Calculated properties

With r2SCAN molecular dynamics, we obtain for one impact of a neutral 25 eV Ar atom on H-terminated Si(110) (one H per surface Si atom) (0° incidence (along the normal), aimed 0.1 Å from the top Si atom, passing an H 1.2 Å above the top at 0.91 Å and an Si at the top at 0.10 Å, slab temperature 0 K, depths from the uppermost host atom, positive into the slab) (remark: one trajectory, not a mean) a kinetic energy of the projectile (at 58.4 fs) of 0.42 eV, a kinetic energy of the projectile (at 92 fs) of 0.83 eV, a kinetic energy of the projectile (at 153.1 fs) of 0.67 eV, a kinetic energy of the projectile (at 189.8 fs) of 0.52 eV, a kinetic energy of the projectile (at 227.1 fs) of 0.64 eV and a kinetic energy of the projectile (at 292.1 fs) of 0.80 eV.